Computed values

The reaction Mg-O + H2O → Mg-OH + H-O of one molecule with one Mg-O bond in MgSiO3 glass (at the bond with the lowest transition state found) was studied in rev-vdW-DF2 on r²SCAN+rVV10 geometries (remark: barely checked against measurements; a learned potential made the glass; probably about 0.2 eV too low, to judge by coupled cluster on molecules; the search is unsure in glasses with a metal; the molecule may have easier ways to react; the attacked bond doesn't fully break; includes the molecule's move from another atom, where it may react more easily), where its ETS − E(lowest state of the molecule beside the bond) equals 0.50 eV.
The V_N-V_Ga associate in wurtzite GaN (charge +1, spin 1/2, about C1 symmetry, nucleus: Ga with 4 N at 1.93 to 1.96 Å, 1.93 Å from the atom with the most spin) was studied in PBEsol on HSE06 geometries (remark: the isotropic part lacks core polarization), where its ⁶⁹Ga isotropic hyperfine coupling equals -75.7 MHz and its ⁶⁹Ga anisotropic hyperfine parameter b (A∥ = a + 2b) equals 1.41 MHz.
An O atom (bonded to 3 In; to 4 In without the defect; 3.52 Å from the defect) at interstitial H (charge -1; as H on metal; nearest metals In at 1.9 Å, In at 2.0 Å, Ga at 3.0 Å, In at 3.1 Å and In at 3.4 Å) in amorphous In-Ga oxide (In:Ga = 3:1) was studied in r²SCAN (remark: such values missed their lab check; a learned potential made the glass; usually not the lowest form at this charge; includes a lasting rearrangement of the glass), where its C_Q(¹⁷O) equals -3.50 MHz and its quadrupole asymmetry parameter η equals 0.77.
An O atom (neighbours Ga at 1.86 Å (which has 4 O), Zn at 1.97 Å (3 O), In at 2.06 Å (5 O); 2.23 Å from the defect) at an O vacancy (charge 0; the missing O was bonded to 2 Ga and 1 Zn; nearest metals In at 2.1 Å, Zn at 2.1 Å, Ga at 2.2 Å, Ga at 2.9 Å and In at 3.2 Å) in InGaZnO4 in the amorphous phase was studied in HSE06 on r²SCAN geometries (remark: such values missed their lab check; a learned potential made the glass), where its C_Q(¹⁷O) equals 5.96 MHz and its quadrupole asymmetry parameter η equals 0.35.
rutile-structured TiO2 with V-for-Ti and N-for-O substitutions (1 and 1, respectively, per 8-f.u. supercell) (lowest arrangement found, stress-free, space group Cm, the ideal rutile cell's axes a ≤ b) was studied in PBEsol on r²SCAN+rVV10 geometries (remark: not checked against measurements), where its ⟨Z*aa⟩ of O equals -3.06 e, its avg. O Born effective charge (BEC, bb component) equals -3.06 e, its mean Z*cc(O) equals -3.69 e, its ⟨Z*aa⟩ of N equals -2.39 e, its avg. N Born effective charge (BEC, bb component) equals -2.39 e and its mean Z*cc(N) equals -3.53 e.
Within DD-RSH-CAM, the point defect N_Se in α-GeSe (remark: not converged with the cell's size; a charge may not be stable; this method missed its lab check) is found to have a donor level (1+/0) above Ev of 0.06 eV, a donor level (1+/0) below Ec of 1.23 eV, an acceptor level (0/1-) above Ev of 0.18 eV and an acceptor level (0/1-) below Ec of 1.12 eV.
Within RPBE//rev-vdW-DF2, the reaction Ti(cyclo[CCHCHCHCH])* → Ti* + cyclo[CCHCHCHCH]* on Al-terminated Al3Ti(110) is found to have a transition-state energy relative to the adsorbed reactant of 1.95 eV.
An O atom (bonded to 3 Ga; 3.68 Å from the defect) at an O vacancy holding two H (charge +2; as one H on metal and a hydroxyl; the missing O was bonded to 2 Ga and 2 Zn; nearest metals Ga at 1.8 Å, Zn at 2.6 Å, Zn at 2.9 Å, Ga at 3.0 Å and Zn at 3.1 Å) in amorphous Ga-Zn mixed oxide with a molar Ga-to-Zn ratio of 1:1 was studied in r²SCAN (remark: not checked against measurements; a learned potential made the glass; without the cell's charged background, about 0.2 eV higher per unit of positive charge; with the core hole its sign may differ), where its O 1s BE shift (initial state only) vs. mean O BE of the defect-free film equals 0.36 eV and its initial-state O 1s core-level shift (CLS) from the same atom's binding energy in the pristine structure equals 0.11 eV.
Within ωB97M-V//ωB97X-D3(BJ), MnBr(CO)5 → MnBr(CO)4 + CO (gas phase) (remark: not checked against measurements) is found to have a bond strength (BDE, 0 K) of 1.13 eV.
Within scalar-relativistic Hartree-Fock, an isolated neutral Na–Re atom pair (lowest electronic state found, head-on collision, by centre-of-mass energy) (remark: not checked against measurements) is found to have a classical turning point at 300 eV of 0.747 Å, a classical turning point at 1000 eV of 0.530 Å and a classical turning point at 3000 eV of 0.3642 Å.
An O atom (bonded to 2 Ga and 2 Zn at 1.91 to 2.13 Å) in non-crystalline In–Ga–Zn oxide with [In]:[Ga]:[Zn] = 2:1:1 (defect-free, quenched sample 2) was studied in r²SCAN (remark: such values missed their lab check; a learned potential made the glass; the sign means little, as η is near 1), where its C_Q(¹⁷O) equals -2.50 MHz and its quadrupole asymmetry parameter η equals 0.93.
the gas-phase reaction SiH3Cl → SiH3 + Cl was studied in a collision-limit estimate on ωB97M-V//PBE0-D3(BJ) with Lindemann falloff (remark: not checked against measurements), where its log10 of the upper limit to the rate constant in s⁻¹ at 300 °C in 100 Pa of N2 equals -27.2.
Within r²SCAN+rVV10, BuOH adsorbed on TiN(111), with a full layer of NH in the places of the next N (coverage 1.08 per nm², intact) (remark: not checked against measurements; an idealized termination) is found to have a binding energy to the surface (negative if bound) of -0.65 eV.
Within r²SCAN-D4//ωB97X-D3(BJ), dissociative electron attachment to gas-phase CH2FO yielding H⁻ and HCOF (parent molecule: fluoromethoxy radical) (remark: not checked against measurements) is found to have a thermochemical threshold Eth(0 K) of -0.08 eV.
Within HSE06-D3//r²SCAN+rVV10, 3-hexyne adsorbed on dried amorphous SiO2, with strained, exposed Si and 1.4 free OH per nm² (coverage 0.69 per nm², reacted: 1 of its C on 1 Si, 1 of its C on 1 O, inserted into a surface bond, and in the surface 1 Si-O bond opened) (remark: the same calculation in r2SCAN+rVV10 missed its lab check; one small patch, and a learned potential made the glass; the surface is metastable, as it has a lower form; other products may be lower) is found to have a ΔE_ads, reactive, from the gas phase (exothermic < 0) of -2.18 eV.
Within HSE, the V_In-N_O associate in bixbyite In2O3 [Ia-3] (in its lowest form at each charge) (remark: the supercell may bias an open shell's anisotropy; its two charges lie on unlike sites or axes; not checked against measurements) is found to have a thermodynamic transition level ε(+2/0) relative to the valence band maximum at a hydrostatic volumetric strain of -1.5% of 2.371 eV, a thermodynamic transition level ε(+2/0) relative to the valence band maximum at a hydrostatic volumetric strain of +1.5% of 2.391 eV, a defect level (+2/0) above Ev with -2% biaxial strain in the (001) plane, in the energetically preferred orientation of 2.305 eV, a defect level (+2/0) above Ev with +2% biaxial strain in the (001) plane, in the energetically preferred orientation of 2.332 eV, a Fermi level above EV at which the stable charge state changes between +2 and 0, for the lowest-energy defect orientation at -1% strain under uniaxial stress along [110] of 2.349 eV and a Fermi level above EV at which the stable charge state changes between +2 and 0, for the lowest-energy defect orientation at +1% strain under uniaxial stress along [110] of 2.374 eV.
The point defect Os_Si in beta-Si3N4 (in its lowest form at each charge) was studied in HSE (remark: the supercell may bias an open shell's anisotropy; not checked against measurements), where its thermodynamic transition level ε(0/-1) relative to the valence band maximum at a hydrostatic volumetric strain of -1.5% equals 3.457 eV, its thermodynamic transition level ε(0/-1) relative to the valence band maximum at a hydrostatic volumetric strain of +1.5% equals 3.415 eV, its thermodynamic transition level ε(0/-1) relative to the valence band maximum under -2% biaxial strain in the (001) plane equals 3.558 eV, its thermodynamic transition level ε(0/-1) relative to the valence band maximum under +2% biaxial strain in the (001) plane equals 3.308 eV, its Fermi level above EV at which the stable charge state changes between 0 and -1, for the lowest-energy defect orientation at -1% strain under uniaxial stress along [100] equals 3.429 eV and its Fermi level above EV at which the stable charge state changes between 0 and -1, for the lowest-energy defect orientation at +1% strain under uniaxial stress along [100] equals 3.345 eV.
cyclo[CH(O)CHCH2CH2CHCH]* + * → cyclo[CH(O)CHCH2CHCHCH]* + H* over Ir(111) was studied in optB88-vdW//rev-vdW-DF2 (remark: not checked against measurements), where its ΔE_rxn (species adsorbed separately) equals -0.64 eV.
the Si-Si cleavage reaction between F⁻(aq) and the Si(OH)3-SiH3 cluster model of silicon (4 further explicit waters, etchant at 1 mol/L, associative path) was studied in ωB97M-V/SMD//B3LYP-D4 (remark: this method missed its lab check), where its overall free-energy barrier ΔG‡ (25 °C, largest climb from the reactants or any earlier minimum) equals 41.1 kJ/mol, its common logarithm of the transition-state theory (TST) rate per bond per second in 1 molar etchant at 25 °C equals 5.6 and its per-bond log_10(k_TST/L mol⁻¹ s⁻¹) at 25 °C in the dilute limit equals 5.6.
A Zn atom (bonded to 5 O; to 4 O without the defect; 3.73 Å from the defect) at interstitial H (charge -1; as H on metal; nearest metals Ga at 1.7 Å, Zn at 1.7 Å, Ga at 2.5 Å, Zn at 2.7 Å and Ga at 3.0 Å) in amorphous In-Ga-Zn oxide (In:Ga:Zn = 1:2:1) was studied in LAK on r²SCAN geometries (remark: such values missed their lab check; a learned potential made the glass; usually not the lowest form at this charge; includes a lasting rearrangement of the glass), where its C_Q (e²qQ/h) of ⁶⁷Zn equals 24.6 MHz.
the Si-terminated C54-TiSi2(111) surface with one Si atom at 3.1 Å depth replaced by Sc (axes a < b < c) was studied in r²SCAN+rVV10 on rescaled rev-vdW-DF2 geometries (remark: the same calculation in rev-vdW-DF2 missed its lab check on pure metals; the clean surface is partly reconstructed), where its ΔE_sub (Sc from Sc(s), Si to Si(s)) equals 0.56 eV and its segregation energy relative to the equivalent site 4.4 Å below the surface (negative if this site is favored) equals -0.41 eV.
the Al(CH3)Cl2* fragmentation step giving AlCl2* + CH3* on an Rh(211) slab was studied in rev-vdW-DF2 (remark: this method missed its lab check), where its transition-state energy relative to the adsorbed reactant equals 0.05 eV and its transition-state energy referenced to the vapour-phase reactant equals -2.73 eV.
Within r²SCAN, Lu3Pd2Ga9 [Immm] (r2SCAN structure, axes a < b < c) is found to have a ballistic conductance per unit area across the (001) plane of 0.175 ×10¹⁵ S/m², a ballistic conductance per unit area across the (100) plane of 0.226 ×10¹⁵ S/m², a ballistic conductance per unit area across the (010) plane of 0.195 ×10¹⁵ S/m², a ballistic conductance per unit area across the (110) plane of 0.232 ×10¹⁵ S/m², a ballistic conductance per unit area across the (101) plane of 0.221 ×10¹⁵ S/m² and a ballistic conductance per unit area across the (011) plane of 0.206 ×10¹⁵ S/m².
Within B2GP-PLYP-D3(BJ)//ωB97X-D3(BJ), dissociative electron capture by gaseous CuCl(PH3) to form the CuCl⁻ anion and neutral PH3 (remark: not checked against measurements) is found to have a thermochemical threshold Eth(0 K) of 0.55 eV.
the fcc Rh(111) – a-Ta3SiN2 – fcc Rh(111) junction, a-Ta3SiN2 melt-quenched and about 10 Å thick (mean of 3 small samples, listed from the bottom up, close-packed rows parallel, the two leads aligned) was studied in r²SCAN (remark: this method missed its lab check; a learned potential made the glass), where its unrelaxed work of separation at the weakest rigid cut equals 3.58 J/m^2.
Within r²SCAN-D4//ωB97X-D3(BJ), the gas-phase ion-pair formation e⁻ + SnPhCl3 → SnCl3⁻ + Ph⁺ + e⁻ (remark: not checked against measurements) is found to have a thermochemical threshold Eth(0 K) of 7.21 eV.
Within rev-vdW-DF2, the band of the Zr-F stretch of F bonded to two Zr (mixed with the antisymmetric Zr-F stretch of F bonded to three Zr; skeletal bend at Zr bonded to five F and three O; 6 modes per cell) on fluorinated monoclinic ZrO2(-111), with 18.0 F per nm² (1.3 nm² cell) (remark: such values missed their lab check in r2SCAN+rVV10; less sure, as it couples to atoms that were held) is found to have an intensity-weighted centroid of the harmonic frequencies of 523 cm^-1.
Within DFT-LDA, wurtzite AlN with Nd on 25% of the cation sites (stress-free, one quasi-random Al36Nd12N48 cell) (remark: the same calculation in r2SCAN+rVV10 missed its lab check) is found to have a kt^2 of 7.0 %.
An In atom (neighbours O at 2.11, 2.14, 2.20, 2.21, 2.22 and 2.28 Å; nearest metal In at 3.17 Å) in amorphous In-Zn mixed oxide with a molar In-to-Zn ratio of 2:1 (defect-free, quenched sample 2) was studied in r²SCAN ΔSCF (remark: not checked against measurements; a learned potential made the glass), where its In 3d core-level binding energy shift relative to the In average in the defect-free film equals 0.04 eV.
An In atom (neighbours O at 2.01, 2.07, 2.08 and 2.09 Å; nearest metal Zn at 3.07 Å; 2.09 Å from the defect) at an O vacancy (charge +1; the missing O was bonded to 2 In and 1 Zn; nearest metals In at 2.0 Å, In at 2.1 Å, Zn at 2.3 Å, Zn at 2.9 Å and Ga at 3.6 Å) in non-crystalline In–Ga–Zn oxide with [In]:[Ga]:[Zn] = 2:1:2 was studied in LAK on r²SCAN geometries (remark: not checked against measurements; a learned potential made the glass; it may ionize in a larger cell; the isotropic part lacks core polarization; this form is never the stable one in HSE06), where its A_iso(¹¹⁵In) equals 645 MHz, its A_min(¹¹⁵In) (hyperfine principal value of smallest magnitude) equals 613 MHz, its ¹¹⁵In HFCC (intermediate-magnitude principal component) equals 618 MHz and its largest-magnitude principal value of the ¹¹⁵In hyperfine tensor equals 704 MHz.
A gain peak (mostly the Si-H stretch of SiH3 bonded to Si) in the infrared difference spectrum (after less before, reacting groups only, field normal to the surface, 20 cm-1 line width) of the step SiH4(g) → SiH3* + H* (at the two atoms of one dimer (bare Si and bare Si)) on clean Si0.5Ge0.5(001)-2×1 (2.5 nm² cell) was studied in r²SCAN+rVV10 (remark: the product may have lower forms), where its harmonic frequency equals 2204 cm^-1.
Within HSE06 ΔSCF on r²SCAN+rVV10 geometries, a C atom (bonded to 2 H, C and S) of intact adsorbed EtSH on fluorinated monoclinic HfO2(-111), with 18.3 F per nm² (coverage 0.76 per nm²) (remark: not checked against measurements; the surface is metastable, as it has a lower form; a bond of the surface opens) is found to have a core-level C 1s binding-energy shift (relative to C bonded to 2 H, C and S in gaseous EtSH) of 0.03 eV.